Co2 Hf1 O6 Sn1 (R3, No. 146) by r2SCAN+U+rVV10 -> largest atomic moment 2.59 μB
CoMnAlO4 (Imma) by r2SCAN+U -> largest atomic moment 3.36 μB, magnetisation 0.00 T, lead of parallel spins over the best other order -42 meV per magnetic atom
MgNi2Bi (P3) by r2SCAN+rVV10 -> volume 17 Å³/atom
Cr1 Cu1 F6 Sr1 (I4/mmm, No. 139) by r2SCAN+U -> largest atomic moment 2.72 μB, magnetisation 0.27 T, size of the spin polarisation at Fermi level 100 %, lead of parallel spins over the best other order 4 meV per magnetic atom
Bi3 Ca3 Rh1 (P-6m2, No. 187) by r2SCAN -> net moment 0.0 μB/atom
Co3 S8 Zn1 (P6_3/mmc, No. 194) by r2SCAN -> shear modulus 41 GPa, Young's modulus 108 GPa
Bi1 F1 O6 P2 (P2_1/m, No. 11) by r2SCAN+rVV10 -> density 4.60 g/cm³, energy above competing phases 11 meV/atom, cohesive energy 5.02 eV/atom
La2 Mg1 Ni1 O5 (P-6m2, No. 187) by r2SCAN+U -> density 4.94 g/cm³, energy above competing phases 207 meV/atom
Ag1 Cs1 Cu1 F5 (C2/c, No. 15) by r2SCAN+U+rVV10 -> energy of formation -2.0 eV/atom
Ni2O2·H2O (P-1, No. 2) by r2SCAN+U+rVV10 -> density 4.90 g/cm³, energy above competing phases 87 meV/atom
O16 Ti3 V10 (P1, No. 1) by r2SCAN+U (remark: the magnetic order is undecided) -> largest atomic moment 2.18 μB, magnetisation 0.00 T
As1 Be1 Li1 (P4/nmm, No. 129) by r2SCAN -> net moment 0.0 μB/atom